Calculated properties

## Ca6Sc15Th2HfO32 (Pm), (10-1) surface
DFT (r2SCAN) results
specific surface energy: 1.3 J m-2

## Cr1 Ge3 Sn3 Te7 (R3), (011̄2)-oriented surface
DFT (r2SCAN) results
specific surface energy: 0.2 J m-2

## Be3 O8 P2 (C2/c), (001)-oriented surface
DFT (r2SCAN) results
specific surface energy: 0.4 J m-2

## C1 F6 O2 Te1 (R3̄), (101̄1)-oriented surface
r²SCAN+rVV10 results
specific surface energy: 0.1 J m-2

## Cr2 Ni8 O11 (P1̄), (010)-oriented surface
r²SCAN+U results
specific surface energy: 2.1 J m-2

## In32 Nb1 Sn16 Te15 (P4̄), (102)-oriented surface
r²SCAN+rVV10 results
remark: perhaps lowered by a distortion
specific surface energy: 0.5 J m-2

## B1 O1 Ti3 (Pnma), (810)-oriented surface
DFT (r2SCAN) results
specific surface energy: 2.5 J m-2

## ordered LaAs₀.₂₅P₀.₇₅ (Pm3̄m), (100)-oriented surface
r²SCAN+rVV10 results
specific surface energy: 0.8 J m-2